Within r2SCAN+U+rVV10 shifted to the HSE06 gap, CsZnTiCl6 in #5 is found to have a photon energy hν at the 1 per micron onset of direct absorption of 2.86 eV, a calculated absorption onset relative to the band gap of 0.03 eV, a photon energy hν at the 10 per micron onset of direct absorption of 4.82 eV, an absorption coefficient at 589 nm from direct transitions of 0.00 per μm and a η_max of an ideal 0.5 μm thick solar cell (direct transitions only) of 1.4 %.

C28H28O2P2 in #2 was studied in r2SCAN+rVV10 shifted to the HSE06 gap, where its photon energy hν at the 1 per micron onset of direct absorption equals 5.07 eV, its calculated absorption onset relative to the band gap equals 0.01 eV, its photon energy hν at the 10 per micron onset of direct absorption equals 5.21 eV, its absorption coefficient at 589 nm from direct transitions equals 0.00 per μm and its η_max of an ideal 0.5 μm thick solar cell (direct transitions only) equals 0.0 %.